InLiTe2 [R3m] | PET-OMat-S+D3(BJ) (machine-learned potential) (remark: without LO-TO splitting) | top optical phonon 387 cm⁻¹
HfN6Nb2V3 [P3m1], +2% strain applied along the [11-20] axis | PBE | density of states within about 0.4 eV of the Fermi level 0.411 states/eV per atom | energy relative to the unstrained cell 5.332 meV/atom | uniaxial stress, positive in tension 8.915 GPa